First-principles data

crystal & theory & remark & result \\
\hline
a-Ga0.17As0.5Te0.33 & r2SCAN+rVV10 & a learned potential made the glass & density (d) 5.184 g/cm3; modulus of elasticity 26.9 GPa; mean coordination number 3.00; avg. bond length 2.579 Å; energy of formation -0.0308 eV/atom \\
a-SiMgOxNy (Si:Mg = 91:9, O:N = 30:70) & r2SCAN+rVV10 & a learned potential made the glass & density (d) 2.968 g/cm3; modulus of elasticity 198 GPa; avg. CN of cations 4.12; avg. bond length 1.766 Å; energy of formation -1.56 eV/atom \\